First-principles data

At the MACE-MPA-0 (machine-learned potential) level, Sc2Hf2N3(001) [C2/m, No. 12] (10.8 Å film) shows a surface energy of 1.30 J/m².